| Crystal | Space group | System | Theory | Remark | Mass-weighted displacement ΔQ between the charge states (0/-1) [amu^½ Å] | Largest displacement of an atom between the charge states (0/-1) [Å] |
|---|---|---|---|---|---|---|
| HZO | Pc, #7 | (F(O)–H(i)) defect complex, O site, 1 Hf + 2 Zr neighbours at a mean 2.11 Å, net moment 0 μB at charge 0 and 1 μB at charge -1 | DD-r2SCAN | one charge is never the lowest (negative U) | 2.89 | 0.23 |